DFT results

Within r2SCAN+U, MnFeF5 (space group Cc) is found to have a total magnetic moment per atom of 0.00 μ_B/atom. VReB2 (space group Amm2) was studied in DFT-r2SCAN, where its total magnetic moment per atom equals 0.00 μ_B/atom. Ag5CrCl8 (space group Cmmm) was studied in r2SCAN+U (remark: the magnetic order is undecided), where its total magnetic moment per atom equals 0.00 μ_B/atom. Within DFT-r2SCAN, Ta2Cr3Fe (space group P6_3/mmc) is found to have a total magnetic moment per atom of 0.00 μ_B/atom. Within PBE0, KDy(CO3)2 (space group C2/c) (remark: 4f moments left out) is found to have a total magnetic moment per atom of 0.00 μ_B/atom. LiFeF4 (space group P3121) was studied in r2SCAN+U (remark: the magnetic order is undecided), where its total magnetic moment per atom equals 0.83 μ_B/atom. MnRhO3 (space group R-3) was studied in r2SCAN+U, where its total magnetic moment per atom equals 0.80 μ_B/atom. CuReO4 (space group P2/c) was studied in DFT-r2SCAN, where its total magnetic moment per atom equals 0.00 μ_B/atom. vacancy-ordered double perovskite Cs2TiBr6 was studied in DFT-r2SCAN, where its total magnetic moment per atom equals 0.00 μ_B/atom. NbIBr3 (space group C2/m) was studied in DFT-r2SCAN, where its total magnetic moment per atom equals 0.00 μ_B/atom. Within r2SCAN+rVV10, Ba3Cd2Sb2Te2 (space group P-3m1) is found to have a total magnetic moment per atom of 0.00 μ_B/atom. BiScF6 (space group Imma) was studied in DFT-PBE, where its total magnetic moment per atom equals 0.00 μ_B/atom. Within DFT-r2SCAN, La2Mn2Co15 (space group R-3m) is found to have a total magnetic moment per atom of 1.66 μ_B/atom. Within r2SCAN+U, Li4Fe5MoO10 (space group C2) is found to have a total magnetic moment per atom of 0.60 μ_B/atom. Within r2SCAN+rVV10, La3I5 (space group C2/m) is found to have a total magnetic moment per atom of 0.06 μ_B/atom. Within PBE0, KBrF6 (space group R-3m) is found to have a total magnetic moment per atom of 0.00 μ_B/atom. Within DFT-r2SCAN, CuNi2F6 (space group P4_2/mnm) is found to have a total magnetic moment per atom of 0.00 μ_B/atom. Within DFT-r2SCAN, Bi2CuO4 (space group Pnnm) is found to have a total magnetic moment per atom of 0.00 μ_B/atom. La2MnH6 (space group Fm-3m) was studied in DFT-r2SCAN, where its total magnetic moment per atom equals 0.06 μ_B/atom. Within r2SCAN+rVV10, Cu2Mg5F12 (space group C2/m) is found to have a total magnetic moment per atom of 0.00 μ_B/atom. ThAu2Al2 (space group P4/nmm) was studied in DFT-r2SCAN, where its total magnetic moment per atom equals 0.00 μ_B/atom. TiMoSn (space group P6_3/mmc) was studied in DFT-r2SCAN, where its total magnetic moment per atom equals 0.00 μ_B/atom. CdSO4 (space group I41/amd) was studied in DFT-r2SCAN, where its total magnetic moment per atom equals 0.00 μ_B/atom. Within DFT-r2SCAN, HfRuSi (space group Ima2) is found to have a total magnetic moment per atom of 0.00 μ_B/atom. FeNbI6 (space group Cm) was studied in r2SCAN+U (remark: the magnetic order is undecided), where its total magnetic moment per atom equals 0.00 μ_B/atom. Sc2O2ClF (space group Pmmn) was studied in HSE06+D3, where its total magnetic moment per atom equals 0.00 μ_B/atom. Ca2ZnN2 (space group I4/mmm) was studied in r2SCAN+rVV10, where its total magnetic moment per atom equals 0.00 μ_B/atom. PtBrCl (space group P-1) was studied in r2SCAN+rVV10, where its total magnetic moment per atom equals 0.00 μ_B/atom. CuO (space group P4_2/mmc) was studied in r2SCAN+rVV10, where its total magnetic moment per atom equals 0.00 μ_B/atom. Within DFT-r2SCAN, VBO4 (space group R-3) is found to have a total magnetic moment per atom of 0.00 μ_B/atom. Within r2SCAN+rVV10, NaBiO2 (space group Pm) is found to have a total magnetic moment per atom of 0.00 μ_B/atom. CsCaZrF7 (space group Cmcm) was studied in DFT-r2SCAN, where its total magnetic moment per atom equals 0.00 μ_B/atom.